| Formula | Symmetry | Case | Theory | Result |
|---|---|---|---|---|
| MoCu | Pmma, No. 51 | - | DFT (r2SCAN) | density of states within about 0.2 eV of the Fermi level 0.672 states/eV per atom; mean Fermi velocity 4.098 10⁵ m/s; Drude plasma energy (mean over directions) 5.633 eV; resistivity times mean free path, ρλ (mean over directions) 8.447 10⁻¹⁶ Ω m² |
| Cd2Zn3 | P-3m1 | - | DFT (r2SCAN) | density of states within about 0.2 eV of the Fermi level 0.210 states/eV per atom |
| LiPdAl₂ | Fm-3m, No. 225 | - | MS0 | density of states within about 0.2 eV of the Fermi level 0.220 states/eV per atom; mean Fermi velocity 10.95 10⁵ m/s |
| VMo₂SiC₄ | P3m1, No. 156 | - | hybrid DFT (HSE06) | density of states within about 0.2 eV of the Fermi level 0.253 states/eV per atom |
| LuCo₂BGe | I4mm, No. 107 | - | MS2 | density of states within about 0.2 eV of the Fermi level 0.390 states/eV per atom |
| PbSbTe₃ | P2₁/m, No. 11 | - | hybrid DFT (HSE06) | density of states within about 0.2 eV of the Fermi level 0.487 states/eV per atom |
| HfNbN₂ | P-3m1, No. 164 | at the lattice parameters of HfZrN₂ | DFT (r2SCAN) | density of states within about 0.2 eV of the Fermi level 0.183 states/eV per atom |
| TiIrCoAl | F-43m, No. 216 | external pressure of 4 GPa | r2SCAN+rVV10 | density of states within about 0.2 eV of the Fermi level 0.265 states/eV per atom; mean Fermi velocity 4.613 10⁵ m/s; spin polarisation near the Fermi level 99.95 %; largest spin moment on one atom 1.252 μB |